crystal & space group & system & method & remark & log10 of the sulfur solubility (atoms per host atom) at 100 °C & log10 of the sulfur solubility (atoms per host atom) at 400 °C & log10 of the sulfur solubility (atoms per host atom) at 800 °C \\
\hline
Mo1 Si2 & I4/mmm, No. 139 & S interstitial defect (S_i), under 1 bar each of H2S and H2, if no compound forms & r²SCAN & not checked against measurements & -92.8 & -52.5 & -33.7 \\
Ni2 Si1 & Pnma, No. 62 & S interstitial defect (S_i), under 1 bar of S2, if no compound forms & RPBE on rescaled r2SCAN geometries & not checked against measurements; the small cell strains the interstitial, raising its energy & -54.8 & -32.8 & -22.4 \\
C1 Mo2 & Pbcn, No. 60 & S interstitial defect (S_i), S takes a site of C and pushes that atom out, under 1 bar each of H2S and H2, if no compound forms & r2SCAN+rVV10 on rescaled r2SCAN geometries & not checked against measurements; the lowest interstitial has a host atom off its site, which may take a high barrier to reach; in the undisturbed crystal it would dissolve less, bind to vacancies more strongly and perhaps move faster & -43.5 & -25.3 & -16.8 \\
Ir1 Si1 & Pnma, No. 62 & S interstitial defect (S_i), under 1 bar of S2, if no compound forms & PBEsol on rescaled r2SCAN geometries & not checked against measurements & -34.3 & -21.5 & -15.6 \\
IrO2 & P42/mnm & interstitial S, S takes a site of O and pushes that atom out, under 1 bar each of H2S and H2, if no compound forms & r²SCAN & not checked against measurements & -64.4 & -37.1 & -24.3 \\
Co & Fm-3m, No. 225 & bound vacancy–sulfur pair, ferromagnetic, vacancies in equilibrium, under 1 bar of S2, if no compound forms & RPBE & not checked against measurements; it has a very soft mode at the vacancy, so its vibrations are rough & -9.1 & -6.2 & -4.8 \\
Si3 Ti5 & P6_3/mcm, No. 193 & S interstitial defect (S_i), under 1 bar each of H2S and H2, if no compound forms & r²SCAN & not checked against measurements; beyond the dilute limit, so only a formal value & 36.1 & 18.4 & 10.3 \\